Calculations on Sr5Ca4C9S3 [P21] with BEEF-vdW yield a density of 3.21 g/cm³.
With DFT-r2SCAN, we obtain for Hf3Al2 [P42/mnm] a density of 10.00 g/cm³, an energy above competing phases of 37 meV/atom, a cohesive energy of 5.63 eV/atom and a states at Fermi level of 0.91 per eV per atom. When it is measured, the density is 9.941 g/cm³ (X-ray).
Calculations on La2Zr3O9 [P-3c1] with DFT-r2SCAN yield a density of 5.63 g/cm³ and a cohesive energy of 7.30 eV/atom.
With DFT-PBEsol, we obtain for TiTc [Pm-3m] a density of 8.38 g/cm³ and a states at Fermi level of 0.79 per eV per atom.
Calculations on ScVN2 [P63/mmc] with r2SCAN+rVV10 yield a density of 5.34 g/cm³, an energy above competing phases of 69 meV/atom and a cohesive energy of 6.46 eV/atom.
With DFT-r2SCAN, we obtain for LiTeO3 [R3] a density of 5.29 g/cm³, an energy above competing phases of 89 meV/atom and a cohesive energy of 3.88 eV/atom.
Calculations on LSAO (SrLaAlO4) [I4mm] with DFT-r2SCAN yield a density of 5.95 g/cm³ and an energy above competing phases of -10 meV/atom. Experiment gives SrLaAlO4 (tetragonal, I4/mmm) a density of 5.93 g/cm³.
Calculations on Zr2BTe [P63/mmc] with DFT-PBE yield a density of 6.89 g/cm³, an energy above competing phases of 32 meV/atom, a cohesive energy of 6.10 eV/atom and a states at Fermi level of 0.58 per eV per atom.
Calculations on Rb3TaO4 [P-1] with r2SCAN+rVV10 yield a density of 4.83 g/cm³, an energy above competing phases of -77 meV/atom and a cohesive energy of 5.22 eV/atom.
Calculations on Sn5Sb4Te3 [P-3m1] with r2SCAN+rVV10 yield a density of 6.78 g/cm³, an energy above competing phases of 52 meV/atom, a cohesive energy of 3.10 eV/atom and a states at Fermi level of 0.52 per eV per atom.
Calculations on CdNiO2 [R-3m] with r2SCAN+U yield a density of 7.66 g/cm³ and an energy above competing phases of 68 meV/atom.
Calculations on Sc2RhIr [P4/mmm] with DFT-r2SCAN yield a density of 9.64 g/cm³, an energy above competing phases of 11 meV/atom and a states at Fermi level of 0.25 per eV per atom.
With r2SCAN+rVV10, we obtain for MgInBr3 [R3m] a density of 4.30 g/cm³, an energy above competing phases of 66 meV/atom and a cohesive energy of 3.04 eV/atom.
Calculations on SrCoSn3 [I4mm] with DFT-r2SCAN yield a density of 6.89 g/cm³, an energy above competing phases of 63 meV/atom, a cohesive energy of 3.56 eV/atom and a states at Fermi level of 0.43 per eV per atom.
Calculations on Ti2CuH2 [I4/mmm] with DFT-r2SCAN yield a density of 5.33 g/cm³, an energy above competing phases of 55 meV/atom and a states at Fermi level of 0.62 per eV per atom.
Calculations on BaPdHfS3 [Cmcm] with DFT-r2SCAN yield a density of 6.67 g/cm³, an energy above competing phases of 95 meV/atom and a cohesive energy of 5.25 eV/atom.
With r2SCAN+rVV10, we obtain for Li2PtGa2 [R-3m] a density of 8.32 g/cm³, an energy above competing phases of -30 meV/atom, a cohesive energy of 3.74 eV/atom and a states at Fermi level of 0.24 per eV per atom.
Calculations on GeSbTe [P-3m1] with r2SCAN+rVV10 yield a density of 6.12 g/cm³, an energy above competing phases of 40 meV/atom, a cohesive energy of 3.15 eV/atom and a states at Fermi level of 0.05 per eV per atom.
Calculations on RbYSe2 [R-3m] with r2SCAN+rVV10 yield a density of 4.57 g/cm³, an energy above competing phases of -173 meV/atom and a cohesive energy of 4.69 eV/atom.
With r2SCAN+rVV10, we obtain for rhombohedral ZnIn2S4 [R3m] a density of 4.42 g/cm³, an energy above competing phases of 79 meV/atom and a cohesive energy of 3.51 eV/atom. In the lab, ZnIn2S4 (R3m) shows a density of 4.38 g/cm³ ((III)a layered polytype).
Calculations on Ca5Ge5H2Br14 [P3m1] with vdW-DF-cx yield a density of 3.66 g/cm³ and an energy above competing phases of 43 meV/atom.
With r2SCAN+rVV10, we obtain for Tl4HfSe4 [C2/m] a density of 8.56 g/cm³ and a cohesive energy of 3.83 eV/atom.
With DFT-r2SCAN, we obtain for lanthanum aluminum germanide (LaAlGe) [I41md] a density of 5.61 g/cm³, an energy above competing phases of -66 meV/atom, a cohesive energy of 4.61 eV/atom and a states at Fermi level of 0.11 per eV per atom.
With DFT-r2SCAN, we obtain for MgPdSn [Pnma] a density of 6.64 g/cm³, an energy above competing phases of 29 meV/atom, a cohesive energy of 3.54 eV/atom and a states at Fermi level of 0.38 per eV per atom.